Simulation summary

Crystal; Symmetry; Case; Method; Remark; Work function [eV]
HfVGa; P4/nmm, tetragonal; (100)-oriented surface, thickness t = 3.7 Å; DFT (LDA); -; 4.14
In2Te; C2/m, monoclinic; (010)-oriented surface, thickness t = 10.9 Å; DFT (r2SCAN); -; 4.22
Ti2RhN; R-3m; (11-20) surface, 5.8 Å film; DFT (r2SCAN); -; 3.50
WCo; R-3m, rhombohedral; (11-20)-oriented surface, thickness t = 5.4 Å; DFT-PBEsol; -; 4.33
NbW3Mo2; Imma, orthorhombic; (110)-oriented surface, thickness t = 8.1 Å; hybrid DFT (HSE06); -; 3.97
Zr2Ti3N5; Immm, orthorhombic; (010)-oriented surface, thickness t = 8.8 Å; hybrid DFT (HSE06); -; 2.29
CdBiSb; P3m1; (11-20) surface, 8.5 Å film; hybrid DFT (HSE06); -; 4.22
HfTiMnRh; P4mm, tetragonal; (110)-oriented surface, thickness t = 10.9 Å; DFT (r2SCAN); doubtful; 4.22
cobalt phosphosulfide; P21/c, monoclinic; (010)-oriented surface, thickness t = 8.0 Å; SG4; -; 4.84
WNi2; P6/mmm, hexagonal; (10-10)-oriented surface, thickness t = 7.0 Å; hybrid DFT (HSE06); -; 4.99
YPt2Ga; -; (10-10) film, about 11 Å thick (on the ordered crystal's own axes), with Au for the outermost Pt; DFT-PBEsol; -; 3.74
Ni2ZnAl2; P-3m1; (0001) surface, 14.6 Å film; hybrid DFT (HSE06); -; 4.27
ZrCu2Ga; Fm-3m, cubic; (110)-oriented surface, thickness t = 4.3 Å; r2SCAN+SOC; -; 4.23
MnGaSn; I4/mmm; (001) surface, 12.2 Å film; DFT (r2SCAN); doubtful; 4.72
HfMoO4; I41/amd, tetragonal; (110)-oriented surface, thickness t = 7.0 Å; DFT-PBEsol; doubtful; 3.59
YFe4Sn6; -; (001) surface slab, ~9 Å thick, indexed on the ordered crystal's axes, outermost Sn replaced by Pb; DFT (LDA); -; 4.28